Calculated properties

According to r²SCAN+rVV10, the reaction O-[C5H10F3Si]* + HfCl4 → O-HfCl3* + [C5H10F3Si]Cl at a full inhibitor layer of (dimethylamino)dimethyl(3,3,3-trifluoropropyl)silane (bound by SiMe2(C2H4CF3)(NMe2) + H* → SiC5H10F3* + C2H7N; 2.1 per nm²), less one molecule per cell, on OH-terminated amorphous SiO2 (4.1 OH nm⁻²) (simulation cell cross-section 1.45 nm²) (remark: not checked against measurements; one patch of a glass that a learned potential made; the slab has a lower form) has an ETS relative to the separated reactants of 0.39 eV, an activation energy Ea referenced to the adsorbed state of 1.30 eV, a reaction energy from the separated reactants to the adsorbed products of -0.82 eV and a net reaction energy with reactants and products at infinite separation of -0.09 eV. According to optB88-vdW//r²SCAN+rVV10, the reaction Ru(EtCp)2 → C14H17Ru* + H* (by C-H scission, on the surface's metal atoms; Ru(EtCp)2 = bis(ethylcyclopentadienyl)ruthenium) at a full inhibitor layer of butylsilane (bound by SiH3(nBu) → SiC4H11* + ½ H2; 5.6 per nm²) on pristine (100) surface of TiN (simulation cell cross-section 1.78 nm²) (remark: not checked against measurements; a structure isn't fully relaxed; from a constrained structure, not a true saddle; the inhibitors move aside, over an unknown barrier) has an ETS relative to the separated reactants of 6.30 eV, an activation energy Ea referenced to the adsorbed state of 6.93 eV and a change in transition-state energy on inhibition, inhibited minus uninhibited, most favourable site on each surface of 6.08 eV.